DFT results

- adsorbed (CH3)2NNH2 → adsorbed CH3N(CH2)NH2 + adsorbed H on Rh(111) bearing 2.5 Me-amd ligands per nm², 1.57 nm² cell, Me-amd: N,N'-dimethylacetamidinate: rev-vdW-DF2 (remark: this method missed its lab check on clean surfaces' barriers; the clean surface's cell may differ in width) transition-state destabilization relative to the clean surface, both energies referenced to the gas (positive = less stable) 0.62 eV
- HCOOH* decomposition to CHOH* and O* on the (321) face of molybdenum carrying 1.8 acetylacetonate groups per square nanometer, 1.67 nm² cell, acac: acetylacetonate: r²SCAN+rVV10//rev-vdW-DF2 (remark: the same calculation in rev-vdW-DF2 missed its lab check on clean surfaces' barriers; the layer has a lower arrangement that the search missed; the clean surface's cell may differ in width) transition-state destabilization relative to the clean surface, both energies referenced to the gas (positive = less stable) 0.21 eV
- the reaction CH3CH(CH3)OH* → CH3CH(CH3)O* + H* on Ru(0001) precovered with 2.5 acac per nm², 1.59 nm² cell, acac: acetylacetonate: optB88-vdW//rev-vdW-DF2 (remark: the same calculation in rev-vdW-DF2 missed its lab check on clean surfaces' barriers; the barrier may be too high, as the path starts above the reactants' lowest state; the clean surface's cell may differ in width) transition-state destabilization relative to the clean surface, both energies referenced to the gas (positive = less stable) 0.00 eV